{"formula": "orthorhombic BaGe2O5", "sg": "Cmce", "xc": "HSE06", "computed bandgap energy [eV]": 3.97}
{"formula": "Ti2NbBi", "sg": "P4/mmm", "xc": "PBEsol", "computed bandgap energy [eV]": 0.00}
{"formula": "monoclinic In3Se4", "sg": "C2/m", "xc": "r2SCAN", "computed bandgap energy [eV]": 1.44, "measured": "In3Se4 (phase not stated): optical gap 0.55 eV (approximate, self-doped n-type)"}
{"formula": "hexagonal NdAuIn", "sg": "P-62m", "xc": "PBEsol", "remark": "4f levels left out", "computed bandgap energy [eV]": 0.00}